## ScCoNiB2 (I-4m2, No. 119)
DFT-r2SCAN results
resistivity times mean free path along worst axis: 13.0 ×10⁻¹⁶ Ω m²

## K2Po(OH)6 (R-3, No. 148)
DFT-r2SCAN results
electron density of states mass: 1.7 m_e
effective density of conduction states at 300 K: 5.7e+19 per cm³
distance to the next conduction band: 0.79 eV
hole mass: 2.0 m_e
hole density of states mass: 2.5 m_e
effective density of valence states at 300 K: 1e+20 per cm³